Calculated properties

| crystal | symmetry | functional | magnetic moment per atom [μB per atom] |
|---|---|---|---|
| Eu₂CuH₆ | P3̄m1 | HSE06 | 1.50 |